1. Au5Ge3F (C2/m): r2SCAN meta-GGA mean atomic volume 19.0 Å³ per atom
2. CoIrO3 (P-1): r2SCAN+U mean atomic volume 10.6 Å³ per atom
3. NiPd4 (R-3m): r2SCAN meta-GGA elastic shear modulus 69 GPa, tensile modulus 183 GPa
4. Sc3Co3Ge2As (P-62m): r2SCAN meta-GGA mean atomic volume 15.5 Å³ per atom
5. ordered Sr0.5Ca0.5FeAs1.5P0.5 (Pm): r2SCAN meta-GGA mean atomic volume 20.8 Å³ per atom
6. CoIrBe2 (Fm-3m): r2SCAN meta-GGA elastic shear modulus 114 GPa, tensile modulus 289 GPa
7. Cu3ZnFe8O16 (P1): r2SCAN+U formation energy per atom -1.47 eV per atom
8. Os2TiGe (Fm-3m): r2SCAN meta-GGA formation energy per atom -0.43 eV per atom
9. SnIr2O7 (P2_1/c): r2SCAN+rVV10 theoretical density 9.05 g/cm3, formation energy ΔEcp relative to the most competing phases 109 meV per atom, cohesion energy 4.94 eV per atom
10. AlO(NO3) (P2/c): r2SCAN+rVV10 theoretical density 2.77 g/cm3, formation energy ΔEcp relative to the most competing phases 47 meV per atom, cohesion energy 4.80 eV per atom
11. SrCO3 (strontium carbonate) (C2/c), (112) slab: r2SCAN meta-GGA (remark: perhaps lowered by a distortion) specific surface energy 0.06 J m⁻²
12. Cr2V2O7 (P-1): r2SCAN+U calculated VBM–CBM gap 0.67 eV